Compound  Space group  System  Functional  Remark  Result
platinum (Pt)  Fm$\bar{3}$m  isolated [100] nanowire with a diameter of 1.01 nm, made, 21 atoms per unit cell  PBEsol  -  g(E$_F$), electronic density of states per atom at the Fermi level 1.89 states/(eV atom)
bare m-WO$_3$(001) surface  -  ordered monolayer of the phosphonic acid C6H7O3P (R-PO(OH)2 → RPO3H* + H*, R = phenyl, H* on a surface anion), 1.84 molecules/nm², 1 per cell  optB88-vdW on rev-vdW-DF2 geometries  not checked against measurements; protons moved, so the layer isn't quite the equation's product  monolayer formation energy per molecule from the uncoated substrate and the vapor (negative values favorable) -2.44 eV